{"formula": "Ni(acac)2 adsorbed on bare NiSi(010), in the setting Pnma, whose b is the shortest axis", "case": "coverage 0.44 per nm², intact", "xc": "r2SCAN+rVV10", "remark": "not checked against measurements; the thin slab distorts; the surface is metastable, as it has a lower form", "adsorption energy, defined as E(adsorbate/surface) − E(surface) − E(free adsorbate) [eV]": -3.39}
{"formula": "joint attack of aqueous H₃PO₄ and H₃O⁺ on cluster-modeled low-k organosilicate (Si(CH₃)₃-OSiH₃) with Si-O bond rupture", "case": "3 further explicit waters, etchant at 1 mol/L, its parts already together, direct path with no adduct", "xc": "PBE0-D3(BJ)/SMD//B3LYP-D4", "remark": "this method missed its lab check", "Gibbs free energy of association of the separated reactants into the reactant complex at 25 °C [kJ/mol]": 18.6, "G(TS) − G(separated reactants) at 25 °C for forming Si-O, breaking Si-O and transferring 2 H [kJ/mol]": 89.2, "product-complex free energy at 25 °C, referenced to the free reactants [kJ/mol]": 13.0}
{"formula": "amorphous InGaZnO4 of low density (4.75 g/cm³)", "case": "O atom (bonded to 1 In and 2 Zn; 3.46 Å from the defect) at interstitial H (charge +1; as a hydroxyl; nearest metals In at 2.7 Å, In at 2.8 Å, Zn at 2.9 Å, In at 3.2 Å and In at 3.6 Å)", "xc": "HSE06 on r2SCAN geometries", "remark": "such values missed their lab check; a learned potential made the glass; includes a lasting rearrangement of the glass", "¹⁷O C_Q [MHz]": 5.88}
{"formula": "gas-phase dissociative ionization e⁻ + Zr(NMe2)(OH)2 → Zr(NMe2)(OH) + OH⁺ + 2 e⁻", "xc": "PBE0-D3(BJ)//ωB97X-D3(BJ)", "remark": "not checked against measurements; a ground state's spin is unsure", "0 K thermochemical limit for the reaction [eV]": 18.57}
{"formula": "wurtzite GaN", "sg": "#186", "case": "antisite gallium on the nitrogen sublattice, charge +2, spin 1, about C3v symmetry, nucleus: N with 4 Ga at 1.89 to 2.00 Å, 3.15 Å from the atom with the most spin, mean of 3 alike", "xc": "HSE06", "p-projected spin magnetization within the atom's PAW sphere [electrons]": 0.004}
{"formula": "pair of neutral Br and Xe atoms in vacuum", "case": "lowest electronic state found, head-on collision, by centre-of-mass energy", "xc": "scalar-relativistic CCSD(T)", "remark": "not checked against measurements", "distance of closest approach at 1 eV [Å]": 2.512, "distance of closest approach at 3 eV [Å]": 2.235, "distance of closest approach at 10 eV [Å]": 1.900, "distance of closest approach at 30 eV [Å]": 1.575, "distance of closest approach at 100 eV [Å]": 1.238, "distance of closest approach at 300 eV [Å]": 0.947}
{"formula": "clean (110) surface of tungsten", "case": "reaction MoCl5 → MoCl4* + Cl* at a full inhibitor layer of isopropanol (bound by iPrOH → C3H7O* + ½ H2; 4.0 per nm²), less one molecule per cell,, 1.48 nm² cell", "xc": "optB88-vdW//r2SCAN+rVV10", "remark": "not checked against measurements; its electronic state is in doubt; other bonds change too; the inhibitors move aside, over an unknown barrier", "reaction energy to the adsorbed products, relative to the separated reactants [eV]": -5.28}
{"formula": "polar orthorhombic (Pca21) HfO2 with Ba on 3.12% of the cation sites and compensating vacancies on 1.56% of the O sites", "case": "(111) film at -2% biaxial strain, one quasi-random Hf31BaO63 cell, single domain, axis 1 the long one and 3 along the polarization as counted from fluorite", "xc": "PBEsol", "remark": "not checked against measurements", "stress-form piezoelectric constant (e33) [C/m²]": -1.84, "stress-form piezoelectric constant (e31) [C/m²]": -1.26, "stress-form piezoelectric constant (e32) [C/m²]": -1.74, "stress-form piezoelectric constant (e15) [C/m²]": -0.15, "stress-form piezoelectric constant (e24) [C/m²]": 0.65}